Simulation summary

crystal, system, theory, remark, result
Si–N bond-breaking reaction between H3PO4 and SiF3-NHSiH3 (silicon nitride in the cluster approximation) under aqueous conditions, "6 further explicit waters, etchant at 1 mol/L, associative path", LC-ωPBE-D3(BJ)/SMD//B3LYP-D4, this method missed its lab check; the change with temperature is unreliable; ωB97M-V's Si-N barriers are far below those from measured etch rates, "log10 of the Eyring rate per bond in s⁻¹ (80 °C, 1 mol/L of etchant) 6.0; log10 of the Eyring rate per bond in s⁻¹ (160 °C, 1 mol/L of etchant) 5.6"
the aqueous cleavage of the Si-O bond of Si(OH)2-O in the ring Si(OH)2O(SiH2O)3 (a cluster model of SiO2) by HF with H3PO4, "3 further explicit waters, etchant at 1 mol/L, its parts already together, associative path", r2SCAN-D4/SMD//B3LYP-D4, this method missed its lab check; the change with temperature is unreliable, "log10 of the Eyring rate per bond in s⁻¹ (80 °C, 1 mol/L of preassociated etchant) 3.5; log10 of the Eyring rate per bond in s⁻¹ (160 °C, 1 mol/L of preassociated etchant) 3.1"
aqueous-phase reaction Si(OSiH3)2F-OSiH3 + H2O (+ CH3COOH) breaking the Si-O bond (cluster model of SiO2), "3 further explicit waters, etchant at 1 mol/L, associative path", PBE0-D3(BJ)/SMD//B3LYP-D4, this method missed its lab check; the change with temperature is unreliable, "log10 of the Eyring rate per bond in s⁻¹ (80 °C, 1 mol/L of etchant) 1.9"
aqueous acid attack by H3O⁺ on cluster-modeled SiO2 (SiF3-OSiH3) with hydrolytic Si-O bond rupture, "6 further explicit waters, etchant at 1 mol/L, associative path", LC-ωPBE-D3(BJ)/SMD//B3LYP-D4, "this method missed its lab check; the change with temperature is unreliable; rough, as its top isn't a saddle; probably too high, as the hydronium must stay beside the bond", "log10 of the Eyring rate per bond in s⁻¹ (80 °C, 1 mol/L of etchant) 4.7; log10 of the Eyring rate per bond in s⁻¹ (160 °C, 1 mol/L of etchant) 4.4"
hydrolytic Si–O bond scission of Si(OH)3-OH by H3O⁺ in aqueous acid, "6 further explicit waters, etchant at 1 mol/L, associative path", PBE0-D3(BJ)/SMD//B3LYP-D4, "this method missed its lab check; the change with temperature is unreliable; probably too high, as the hydronium must stay beside the bond", "log10 of the Eyring rate per bond in s⁻¹ (80 °C, 1 mol/L of etchant) 1.8; log10 of the Eyring rate per bond in s⁻¹ (160 °C, 1 mol/L of etchant) 1.9"
aqueous oxidation of the Si-Si bond of SiF3-SiH2PH2 (a cluster model of phosphorus-doped silicon) by peracetic acid, "3 further explicit waters, etchant at 1 mol/L, multistep oxidation", PBE0-D3(BJ)/SMD//B3LYP-D4, this method missed its lab check; the change with temperature is unreliable, "log10 of the Eyring rate per bond in s⁻¹ (80 °C, 1 mol/L of etchant) 6.3"
the aqueous cleavage of the Si-N bond of Si(OH)3-N(CH3)SiH3 (a cluster model of SiCN) by OH⁻, "3 further explicit waters, etchant at 1 mol/L, associative path", ωB97M-V/C-PCM//B3LYP-D4, this method missed its lab check; the change with temperature is unreliable; ωB97M-V's Si-N barriers are far below those from measured etch rates, "log10 of the Eyring rate per bond in s⁻¹ (80 °C, 1 mol/L of etchant) 3.7"
the aqueous cleavage of the Ge-Ge bond of GeH2(GeH3)-GeH3 (a cluster model of germanium) by HF, "6 further explicit waters, etchant at 1 mol/L, direct path with no adduct", LC-ωPBE-D3(BJ)/SMD//B3LYP-D4, this method missed its lab check; the change with temperature is unreliable; ωB97M-V's barriers for Ge and SiGe are far above those from measured etch rates, "log10 of the Eyring rate per bond in s⁻¹ (80 °C, 1 mol/L of etchant) -13.4"
reaction of the HF2⁻ anion with Ge(OH)3–OGe(OH)3 (model compound for GeO2) that cleaves the Ge–O linkage in water, "6 further explicit waters, etchant at 1 mol/L, associative path", LC-ωPBE-D3(BJ)/SMD//B3LYP-D4, this method missed its lab check; the change with temperature is unreliable, "log10 of the Eyring rate per bond in s⁻¹ (80 °C, 1 mol/L of etchant) 8.0"
H3O⁺-promoted acid hydrolysis of the B–O bond of the B(OH)2–OSi(OH)3 cluster in water (model of borosilicate glass), "2 further explicit waters, etchant at 1 mol/L, associative path", LC-ωPBE-D3(BJ)/SMD//B3LYP-D4, "this method missed its lab check; the change with temperature is unreliable; probably too high, as the hydronium must stay beside the bond", "log10 of the Eyring rate per bond in s⁻¹ (80 °C, 1 mol/L of etchant) 2.0; log10 of the Eyring rate per bond in s⁻¹ (160 °C, 1 mol/L of etchant) 2.4"
"aqueous oxidation of the Ge-Si bond of Ge(OH)2-Si on an edge of a ten-atom cage cut from silicon and capped with H, as on a (100) face, with Si elsewhere (a cluster model of SiGe) by HO2⁻", "3 further explicit waters, etchant at 1 mol/L, multistep oxidation", LC-ωPBE-D3(BJ)/SMD//B3LYP-D4, this method missed its lab check; the change with temperature is unreliable; ωB97M-V's barriers for Ge and SiGe are far above those from measured etch rates, "log10 of the Eyring rate per bond in s⁻¹ (80 °C, 1 mol/L of etchant) 2.8"
Si-H bond cleavage in Si(OH)3-H by HF in the presence of H3O⁺ in water, "3 further explicit waters, etchant at 1 mol/L, its parts already together, associative path", PBE0-D3(BJ)/SMD//B3LYP-D4, this method missed its lab check; the change with temperature is unreliable, "log10 of the Eyring rate per bond in s⁻¹ (80 °C, 1 mol/L of preassociated etchant) 1.0"
NH3-assisted aqueous H2O2 oxidation of Si-H in the Si(SiH3)2F-H model cluster of silicon, "3 further explicit waters, etchant at 1 mol/L, its parts already together, multistep oxidation", PBE0-D3(BJ)/SMD//B3LYP-D4, this method missed its lab check; the change with temperature is unreliable, "log10 of the Eyring rate per bond in s⁻¹ (80 °C, 1 mol/L of preassociated etchant) 3.8"
aqueous cleavage of the Si-O bond of Si(OH)3-OB(OH)3⁻ (a cluster model of borosilicate glass) by two HF, "3 further explicit waters, etchant at 1 mol/L, its parts already together, associative path", r2SCAN-D4/SMD//B3LYP-D4, this method missed its lab check; the change with temperature is unreliable, "log10 of the Eyring rate per bond in s⁻¹ (80 °C, 1 mol/L of preassociated etchant) 2.9"
water attack on cluster-modeled SiCN (SiF3-NHCH3) with Si-N bond rupture in aqueous solution, "3 further explicit waters, in pure water, associative path", DLPNO-CCSD(T)/CBS//B3LYP-D4 plus ωB97M-V/SMD solvation, this method missed its lab check; the change with temperature is unreliable; ωB97M-V's Si-N barriers are far below those from measured etch rates, "log10 of the Eyring rate per bond in s⁻¹ (80 °C, in pure water) 5.7; log10 of the Eyring rate per bond in s⁻¹ (160 °C, in pure water) 6.4"
the aqueous cleavage of the In-P bond of In(OH)2(H2O)-PH2 (a cluster model of InP) by water (helped by NH3), "3 further explicit waters, etchant at 1 mol/L, hydrolysis", ωB97M-V/C-PCM//B3LYP-D4, "this method missed its lab check; the change with temperature is unreliable; the metal has fewer neighbors than in many solids, so may react far more easily than its film; the metal may hold too few waters; ωB97M-V's barriers on metals are below measured ones", "log10 of the Eyring rate per bond in s⁻¹ (80 °C, 1 mol/L of etchant) -3.4"
"scission of the Si-O bond of SiH(CH3)2-OSiH3 by water in aqueous medium, with SiH(CH3)2-OSiH3 a cluster model of a silylated oxide or low-k film", "3 further explicit waters, in pure water, direct path with no adduct", LC-ωPBE-D3(BJ)/SMD//B3LYP-D4, this method missed its lab check; the change with temperature is unreliable, "log10 of the Eyring rate per bond in s⁻¹ (80 °C, in pure water) -6.2; log10 of the Eyring rate per bond in s⁻¹ (160 °C, in pure water) -4.3"
aqueous reaction in which H2O2 combined with HF oxidizes the silicon–silicon bond of SiH(SiH3)F-SiH3 (a molecular model of silicon), "3 further explicit waters, etchant at 1 mol/L, its parts already together, multistep oxidation", ωB97M-V/C-PCM//B3LYP-D4, this method missed its lab check; the change with temperature is unreliable, "log10 of the Eyring rate per bond in s⁻¹ (80 °C, 1 mol/L of preassociated etchant) -2.1"
water attack on cluster-modeled SiO2 (SiF3-OSi(OH)3) with Si-O bond rupture in aqueous solution, "1 further explicit water, in pure water, associative path", DLPNO-CCSD(T)/CBS//B3LYP-D4 plus ωB97M-V/SMD solvation, this method missed its lab check; the change with temperature is unreliable; the vibrations don't confirm a saddle, "log10 of the Eyring rate per bond in s⁻¹ (80 °C, in pure water) 2.2; log10 of the Eyring rate per bond in s⁻¹ (160 °C, in pure water) 2.6"
aqueous oxidation of the Si-H bond of Si-H on the dimer of a nine-atom cage cut from Si(100) and capped with H (a cluster model of silicon) by peracetic acid, "3 further explicit waters, etchant at 1 mol/L, one-step oxidation", PBE0-D3(BJ)/SMD//B3LYP-D4, this method missed its lab check; the change with temperature is unreliable; another saddle is lower in this method, "log10 of the Eyring rate per bond in s⁻¹ (80 °C, 1 mol/L of etchant) -5.9"
aqueous-phase HF2⁻ attack cleaving the Zr–N linkage of the ZrF3-NHZr(OH)3 cluster representing an oxidized zirconium nitride surface, "3 further explicit waters, etchant at 1 mol/L, a path on which the metal first binds the new group", PBE0-D3(BJ)/SMD//B3LYP-D4, "this method missed its lab check; the change with temperature is unreliable; the metal has fewer neighbors than in many solids, so may react far more easily than its film; the metal may hold too few waters; ωB97M-V's barriers on metals are below measured ones; forms with a further bridge, which can be much lower, were left out", "log10 of the Eyring rate per bond in s⁻¹ (80 °C, 1 mol/L of etchant) 3.5"
the aqueous cleavage of the Si-H bond of SiH(OH)2-H by HF, "3 further explicit waters, etchant at 1 mol/L, associative path", LC-ωPBE-D3(BJ)/SMD//B3LYP-D4, this method missed its lab check; the change with temperature is unreliable, "log10 of the Eyring rate per bond in s⁻¹ (80 °C, 1 mol/L of etchant) 1.1"
aqueous-phase HF2⁻ attack cleaving the B–O linkage of a B(OH)2-OSi(OH)3 cluster representing borosilicate glass, "no further explicit waters, etchant at 1 mol/L, associative path", PBE0-D3(BJ)/SMD//B3LYP-D4, this method missed its lab check; the change with temperature is unreliable; with so few waters the barrier may be far off, "log10 of the Eyring rate per bond in s⁻¹ (80 °C, 1 mol/L of etchant) 3.9"
aqueous-phase reaction of OH⁻ with GeH2(GeH3)-GeH3 (Ge cluster model) that breaks the Ge-Ge bond, "1 further explicit water, etchant at 1 mol/L, direct path with no adduct", r2SCAN-D4/SMD//B3LYP-D4, this method missed its lab check; the change with temperature is unreliable; with so few waters the barrier may be far off; ωB97M-V's barriers for Ge and SiGe are far above those from measured etch rates, "log10 of the Eyring rate per bond in s⁻¹ (80 °C, 1 mol/L of etchant) 0.7"
Si-Si bond cleavage in Si(NH2)3-SiH3 by HF2⁻ in aqueous solution (Si-rich SiN_x cluster model), "3 further explicit waters, etchant at 1 mol/L, associative path", LC-ωPBE-D3(BJ)/SMD//B3LYP-D4, "this method missed its lab check; the change with temperature is unreliable; probably overstates the barrier, as another protonated group would leave first; a lower path may exist", "log10 of the Eyring rate per bond in s⁻¹ (80 °C, 1 mol/L of etchant) 2.2"
aqueous cleavage of the Ge-O bond of Ge(GeH3)3-OH (a cluster model of germanium) by F⁻, "3 further explicit waters, etchant at 1 mol/L, associative path", r2SCAN-D4/SMD//B3LYP-D4, "this method missed its lab check; the change with temperature is unreliable; rough, as its top isn't a saddle", "log10 of the Eyring rate per bond in s⁻¹ (80 °C, 1 mol/L of etchant) 0.5"
"the aqueous oxidation of the Ge-Si bond of Ge(OH)-Si at a corner of a ten-atom cage cut from silicon and capped with H, as on a (111) face, with Si elsewhere (a cluster model of SiGe) by peracetic acid", "3 further explicit waters, etchant at 1 mol/L, multistep oxidation", r2SCAN-D4/SMD//B3LYP-D4, this method missed its lab check; the change with temperature is unreliable; ωB97M-V's barriers for Ge and SiGe are far above those from measured etch rates, "log10 of the Eyring rate per bond in s⁻¹ (80 °C, 1 mol/L of etchant) 0.9"
aqueous cleavage of the Si-H bond of Si(OH)3-H by F⁻ with NH4⁺, "3 further explicit waters, etchant at 1 mol/L, its parts already together, associative path", DLPNO-CCSD(T)/CBS//B3LYP-D4 plus ωB97M-V/SMD solvation, this method missed its lab check; the change with temperature is unreliable, "log10 of the Eyring rate per bond in s⁻¹ (80 °C, 1 mol/L of preassociated etchant) -0.5"
aqueous acid attack by H3O⁺ on cluster-modeled Ga2O3 (GaF2(H2O)-OGa(OH)2(H2O)) with hydrolytic Ga-O bond rupture, "3 further explicit waters, etchant at 1 mol/L, hydrolysis", ωB97M-V/C-PCM//B3LYP-D4, "this method missed its lab check; the change with temperature is unreliable; the metal has fewer neighbors than in many solids, so may react far more easily than its film; the metal may hold too few waters; ωB97M-V's barriers on metals are below measured ones; forms with a further bridge, which can be much lower, were left out", "log10 of the Eyring rate per bond in s⁻¹ (80 °C, 1 mol/L of etchant) 4.1; log10 of the Eyring rate per bond in s⁻¹ (160 °C, 1 mol/L of etchant) 5.5"
wet-etch step in which HCl in water breaks the Sc-N bond of the ScN cluster model ScCl2(H2O)-NHSc(OH)2(H2O), "3 further explicit waters, etchant at 1 mol/L, its parts already together, a path on which the metal first binds the new group", PBE0-D3(BJ)/SMD//B3LYP-D4, "this method missed its lab check; the change with temperature is unreliable; the metal has fewer neighbors than in many solids, so may react far more easily than its film; the metal may hold too few waters; ωB97M-V's barriers on metals are below measured ones; forms with a further bridge, which can be much lower, were left out", "log10 of the Eyring rate per bond in s⁻¹ (80 °C, 1 mol/L of preassociated etchant) 3.7"
NH3-assisted hydrolysis of the Ge–Si bond in the SiGe cluster model Ge(OH)3-SiH3 in aqueous solution, "3 further explicit waters, etchant at 1 mol/L, associative path", PBE0-D3(BJ)/SMD//B3LYP-D4, this method missed its lab check; the change with temperature is unreliable; ωB97M-V's barriers for Ge and SiGe are far above those from measured etch rates, "log10 of the Eyring rate per bond in s⁻¹ (80 °C, 1 mol/L of etchant) -5.7"
the aqueous cleavage of the Si-O bond of Si(OSiH3)2(CH3)-OSiH3 (a cluster model of a low-k organosilicate) by H3PO4 with H3O⁺, "3 further explicit waters, etchant at 1 mol/L, its parts already together, direct path with no adduct", LC-ωPBE-D3(BJ)/SMD//B3LYP-D4, this method missed its lab check; the change with temperature is unreliable, "log10 of the Eyring rate per bond in s⁻¹ (80 °C, 1 mol/L of preassociated etchant) 0.3; log10 of the Eyring rate per bond in s⁻¹ (160 °C, 1 mol/L of preassociated etchant) 0.7"